a learned potential predicts that silicon aluminum yttrium oxynitride glass (Al/(Si+Al+Y) = 0.29, Y/(Si+Al+Y) = 0.18, N/(N+O) = 0.06) has a ρ_mass of 2.996 g/cc, a total atom concentration of 74.29 atoms/nm³ and an average coordination number of the cations of 4.509.

r²SCAN+rVV10 gives boron-carbon-hydrogen glass (5 at.% B, 48 at.% C and 47 at.% H, ρ = 1.763 g/cm³) (remark: a learned potential made the glass) an elastic modulus of 111 GPa, a mean coordination number of 3.55, a bond length (mean) of 1.509 Å, a ΔE_f of 0.0863 eV atom⁻¹ and a p of 7.9 GPa.

r2SCAN gives Sb0.42Se0.33Te0.25 glass (remark: a learned potential made the glass) an ε_s of 35.1.

r²SCAN with HSE06's shift gives La0.8Al0.2Ox glass (remark: a learned potential made the glass) a computed Tauc gap of 5.17 eV and a refractive index at 633 nm of 2.027.

r²SCAN+rVV10 predicts that Hf0.59Al0.3Ti0.11O1.85 glass (remark: a learned potential made the glass) has a mass density ρ_m of 7.250 g/cc, an elastic modulus of 143 GPa, an average coordination number of the cations of 5.75, a bond length (mean) of 2.019 Å and a ΔE_f of -3.54 eV atom⁻¹.

r²SCAN+rVV10 predicts that Te0.77Ga0.15Se0.08 glass (remark: a learned potential made the glass) has a mass density ρ_m of 5.495 g/cc, an elastic modulus of 21.4 GPa, a mean coordination number of 2.60, a bond length (mean) of 2.719 Å and a ΔE_f of -0.0709 eV atom⁻¹.

r²SCAN with HSE06's shift predicts that Se0.55Ge0.24Te0.21 glass (remark: a learned potential made the glass) has a refractive index at 1550 nm of 2.817.

r²SCAN with HSE06's shift gives amorphous Ti54Zr46 oxide (remark: a learned potential made the glass) a computed Tauc gap of 4.23 eV and a refractive index at 633 nm of 2.321.

r2SCAN predicts that silicon barium oxynitride glass (Ba/(Si+Ba) = 0.25, N/(N+O) = 0.21) (remark: a learned potential made the glass) has an ε_s of 7.88.

r²SCAN with HSE06's shift predicts that HfAlTiOx glass (Hf:Al:Ti = 58:36:6) (remark: a learned potential made the glass) has a computed Tauc gap of 4.46 eV and a refractive index at 633 nm of 1.981.

r2SCAN predicts that Ni0.65P0.19N0.16 glass (remark: a learned potential made the glass) has a mass density ρ_m of 7.019 g/cc, a mean coordination number of 9.57, a bond length (mean) of 2.373 Å and a ΔE_f of -0.130 eV atom⁻¹.

r²SCAN with HSE06's shift predicts that amorphous Si50Ti22Ge18K10 oxide (remark: a learned potential made the glass) has a computed Tauc gap of 4.98 eV and a refractive index at 633 nm of 1.628.